Simulation summary

[transition-state theory on HSE06-D3(BJ)//r²SCAN+rVV10 with a ωB97M-V cluster correction] α-cristobalite SiO2(101) surface with 4.9 single silanol groups/nm², reaction O-H* + SiCl4 + pyridine → O-SiCl3* + pyridine·HCl (first ligand exchange), computational cell spanning 1.63 nm^2 (remark: r2SCAN+rVV10 missed its lab check on barriers): decadic logarithm of the unimolecular rate constant (s⁻¹) for reaction of the adsorbed complex at 100 °C = 3.7, decadic logarithm of the unimolecular rate constant (s⁻¹) for reaction of the adsorbed complex at 200 °C = 5.4, decadic logarithm of the unimolecular rate constant (s⁻¹) for reaction of the adsorbed complex at 300 °C = 6.5, decadic logarithm of the unimolecular rate constant (s⁻¹) for reaction of the adsorbed complex at 400 °C = 7.2